DFT results

Within PET-OMAD-S+D3(BJ) (machine-learned potential), SrO4Br2 [Ccce] (on the lattice of SrO4Cl2) is found to have a frequency of the lowest Γ-point optical mode (negative values denote imaginary frequencies) of 57.43 1/cm. tetragonal MgCa5 [P4/mmm, no. 123] was studied in HSE, where its mean density of states in a window of roughly ±0.2 eV centred on EF equals 0.924 states/eV per atom.